Calculated properties

* rhombohedral Sn2Na5 (R-3m, No. 166): r²SCAN+rVV10 volume per atom 26.4 Å3/atom
* rhombohedral BiTlO3 (R3c, No. 161): r²SCANh calculated direct gap Eg^dir 2.86 eV, calculated band gap with SOC 2.72 eV, density ρ 9.90 g/cm^3, energy above the convex hull of competing phases 33 meV atom⁻¹
* hexagonal Sr3Ra3Sb2N2 (P63/mmc, No. 194): r²SCAN+rVV10 volume per atom 31.4 Å3/atom
* monoclinic Sn2Zn2Sb3P (C2, No. 5): r²SCAN+rVV10 volume per atom 28.7 Å3/atom
* orthorhombic Ta2BaO6(010) slab (Pbam, No. 55): r2SCAN surface energy per unit area 0.89 J/m^2
* orthorhombic HfGeTe3(001) slab (Pnma, No. 62): r2SCAN surface energy per unit area 0.04 J/m^2
* α-MnMoO4-type VCrO4, gap: own, wavelength: 400, thickness: 500: r²SCAN+U with independent particles and r²SCAN+U's gap, at long wavelengths zero-frequency IPA refractive index n(0) 2.43, IPA birefringence Δn(0) in the static limit 0.146
* monoclinic InHgCuTe3 (Cc, No. 9): HSE06+D3 magnetization M 0.00 Bohr magnetons per atom
* titanite-type AlCaSiO4F: r2SCAN density ρ 3.44 g/cm^3, energy above the convex hull of competing phases -1 meV atom⁻¹, cohesion energy 6.26 eV/atom
* beta-Ge3N4: HSE06 calculated direct gap Eg^dir 3.70 eV
* hexagonal TaSc3N4 (P63/mmc, No. 194): r2SCAN magnetization M 0.00 Bohr magnetons per atom
* trigonal Mg2CaSb2 (P-3m1, No. 164): r2SCAN largest principal value of the r2SCAN BTE lattice thermal conductivity tensor at 300 K 5.54 W/m·K
* cubic Ag7Ir (Fm-3m, No. 225): r2SCAN B0 127 GPa
* SrMo2O2(P2O7)2 (P21/c): r2SCAN magnetization M 0.00 Bohr magnetons per atom
* monoclinic Mo2Sr3O7 (C2/c, No. 15): r²SCAN+U with independent particles and r²SCAN+U's gap, where absorption reaches 1 per μm (remark: 0.38 eV above the gap) absorption onset (α = 1 μm⁻¹) 1.67 eV
* Sc5Pd4Si6 (Immm): PBEsol ρ(300 K) 50.8 μΩ·cm
* hexagonal Pt2SrB (P6222, No. 180): r2SCAN density ρ 11.64 g/cm^3, energy above the convex hull of competing phases 40 meV atom⁻¹, cohesion energy 5.60 eV/atom, D(EF) 0.48 per eV per atom
* YScO2(O2) (Cm): r2SCAN calculated energy gap 4.11 eV
* 1:2 ordered perovskite Nb2MgBa3O9: DD-r²SCANH with spin-orbit coupling calculated energy gap 5.10 eV
* rhombohedral Bi3CaO6 (R-3, No. 148): r2SCAN magnetization M 0.00 Bohr magnetons per atom
* rhombohedral Sr3As2O8 (R-3m, No. 166): HSE06 calculated direct gap Eg^dir 6.21 eV
* ZrWO4 (I41/amd): r²SCAN+U thermal-conductivity-weighted median phonon mean free path Λ50 at 300 K (Boltzmann transport, r2SCAN with Hubbard U) 30.1 nm, r2SCAN+U BTE 4ph share of heat-carrying phonon scattering at T = 300 K 3.6 %, relative increase in r²SCAN+U κph at T = 300 K with isotope scattering switched off 0.49 %
* NbMo5 (Cmmm): r2SCAN second-highest principal plasma energy divided by the highest 0.97, solar absorptance of a flat surface 33 %, luminous transmittance in daylight (200 nm film) 0.00 %, −ε′/ε″ (555 nm) 0.00, reflectivity R(λ = 555 nm) 59 %, reflectance contrast between polarisations at 555 nm 1 points
* orthorhombic Ga9Co2Sc3 (Immm, No. 71): r²SCAN, from the optical spectrum Drude plasma frequency 2.11 eV